At the PBEsol ΔSCF on HSE06 geometries level, an N atom (bonded to 2 Si at 1.61 to 1.64 Å with an angle of 142°; 2.7 Å from the defect's centre; 3.5 Å into the amorphous Si3N4 from the interface at the Ga face (0001) of GaN) at an N vacancy (charge 0; spin moment 1 μB; 5.1 Å into the amorphous Si3N4 from the interface at the Ga face (0001) of GaN) in a stack of Si3N4 on the polar faces of GaN (remark: atoms' shifts narrowly missed their lab check; one small model of the interface; the mean of any spin-split line; includes a wider rearrangement of the stack; atoms move off their sites; includes this model's interface dipole) shows a N 1s core-level shift relative to the mean binding energy inside defect-free GaN of -1.79 eV.